First-principles data

r2SCAN+rVV10 run on NbMoSe2Te2 (P-6m2, No. 187), Cl_Te, on 1 of 8 sublattice sites (remark: doubtful: the cells may differ in a second way, such as a distortion that only some of them made, so their differences needn't come from the stated change) finished: density of states within about 0.4 eV of the Fermi energy = 0.378 states/eV per atom
HSE run on SrRuCoAs2 (I-4m2, No. 119) finished: density of states within about 0.4 eV of the Fermi energy = 0.283 states/eV per atom
r²SCAN run on SrNi4SbAs2 (P4/mmm, No. 123), neutral O_i, 32 atoms/cell finished: density of states within about 0.4 eV of the Fermi energy = 0.675 states/eV per atom
rev-vdW-DF2 run on cubic perovskite BaNbO3 finished: density of states within about 0.4 eV of the Fermi energy = 0.248 states/eV per atom
rev-vdW-DF2 run on Cu3AlGa2Te6 (P31m, No. 157) finished: density of states within about 0.4 eV of the Fermi energy = 0.299 states/eV per atom, CuGaTe2–CuAlTe2 mixing energy (P3m1 endmembers as reference) = -1.908 meV per atom
HSE run on SrPtGa (P-6m2, No. 187), Hg_Ga, on 1 of 8 sublattice sites finished: density of states within about 0.4 eV of the Fermi energy = 0.448 states/eV per atom
r2SCAN-L run on Pd4Ag (C2/m) finished: density of states within about 0.4 eV of the Fermi energy = 1.431 states/eV per atom
r²SCAN run on Ti4GaSiC2 (P-6m2, No. 187) finished: density of states within about 0.4 eV of the Fermi energy = 0.358 states/eV per atom
TASK run on MgAu4CuAl2 (R-3m, No. 166) (remark: doubtful) finished: density of states within about 0.4 eV of the Fermi energy = 0.233 states/eV per atom
MS-PBEl run on TaWSSe3 (P-3m1, No. 164), neutral Cu_i, 36 atoms/cell finished: density of states within about 0.4 eV of the Fermi energy = 0.369 states/eV per atom
rMS-RPBEl run on Ru2RhAl3 (P4/mmm, No. 123), Ag_Rh, on 1 of 4 sublattice sites finished: density of states within about 0.4 eV of the Fermi energy = 0.499 states/eV per atom
mBEEF run on Nb2V2C3 (R3m, No. 160), Mn_Nb (6-fold site), on 1 of 8 sublattice sites finished: density of states within about 0.4 eV of the Fermi energy = 0.527 states/eV per atom
HISS run on Nb3Mo5CN7 (Pm, No. 6), neutral V_Nb (site 1 of 3), 32 atoms/cell finished: density of states within about 0.4 eV of the Fermi energy = 0.225 states/eV per atom
HSE12 run on Ba2CuGe3 (Fmmm, No. 69), neutral V_Ge (site 1 of 2), 24 atoms/cell finished: density of states within about 0.4 eV of the Fermi energy = 0.258 states/eV per atom
r2SCAN+SOC run on Ta2NbO6 (P42/mnm), neutral Nb vacancy, 36-atom cell finished: density of states within about 0.4 eV of the Fermi energy = 0.178 states/eV per atom
r²SCAN run on ScMnGe (P31m, No. 157), neutral V_Sc, 27 atoms/cell finished: density of states within about 0.4 eV of the Fermi energy = 0.678 states/eV per atom, spin polarization near the Fermi level = -28.81 %, M_tot per cell = 32.95 μB, largest local spin magnetic moment μ_spin = 3.924 μB
TASK run on V4SbSe8 (I-4m2) finished: density of states within about 0.4 eV of the Fermi energy = 0.420 states/eV per atom, spin polarization near the Fermi level = 68.40 %, largest local spin magnetic moment μ_spin = 2.182 μB
r²SCAN run on Ti6Pb2O (P-3m1, No. 164), In_Pb, on 1 of 6 sublattice sites finished: density of states within about 0.4 eV of the Fermi energy = 0.937 states/eV per atom
HISS run on Sc2Sn3Bi (I4_1/amd, No. 141) finished: density of states within about 0.4 eV of the Fermi energy = 0.370 states/eV per atom
GGA-PBEsol run on Sc3Cu4Ge4 (Immm, No. 71), Li_Cu, x_Li = 12.5% finished: density of states within about 0.4 eV of the Fermi energy = 0.263 states/eV per atom
HSE run on ZrTaC2 (P3m1, No. 156), neutral V_C (site 3 of 6), 36 atoms/cell finished: density of states within about 0.4 eV of the Fermi energy = 0.196 states/eV per atom
GGA-PBEsol run on Sc2Co3Pt (R-3m) finished: density of states within about 0.4 eV of the Fermi energy = 1.021 states/eV per atom, spin polarization near the Fermi level = -32.76 %, largest local spin magnetic moment μ_spin = 1.074 μB
HSE run on Ta3W (P4/mmm, No. 123) finished: density of states within about 0.4 eV of the Fermi energy = 0.895 states/eV per atom
r²SCAN run on LiPtIn2 (Fm-3m, No. 225), neutral V_Li, 32 atoms/cell finished: density of states within about 0.4 eV of the Fermi energy = 0.237 states/eV per atom